DFT results

crystal; symmetry; system; theory; remark; result; experiment
FeCo4; -; (0001) film, about 8 Å thick ({111} on the underlying cubic axes); PBEsol; -; work function φ 4.40 eV; -
KMg4Sb3; P4/mmm; neutral vacancy on the Sb sublattice (8-fold site), 32-atom simulation cell; r2SCAN+D3(BJ); doubtful: the moment doesn't fit the electron count, so bands are partly filled on this k-mesh; "theoretical maximum bandgap in the neighbourhood of the Fermi energy 0.436 eV; theoretical E_LUMO − E_HOMO 0.000 eV"; -
ZnO; I4/m; (110) slab, 11.6 Å thick film; PBEsol; -; ionization energy 5.91 eV; ZnO (P63mc): ionisation energy = 7.3 eV (n-type, depends on adsorbed gases)
Fr3IrF6; Fm-3m; -; BEEF-vdW; doubtful: it includes the strain energy of another functional's geometry; formation energy from the elements -2.32 eV per atom; -
Cd2ZnS3; P6_3mc; -; HSE06; -; theoretical E_gap 2.39 eV; -
pyrochlore Eu2Hf2O7; -; F on the O site (next to 4 Eu), on 1 of 28 sublattice sites; PBEsol; -; "lattice parameter a 10.54 angstrom; average of the 4 shortest interatomic distances from the doping site 2.361 angstrom; change in cell volume per atom 0.635 %"; -
Ca2Sc2AlSe6; C2/m; -; SG4; -; theoretical E_gap 0.00 eV; -
PtAg4; I4/m; -; HSE06; -; theoretical E_gap 0.00 eV; -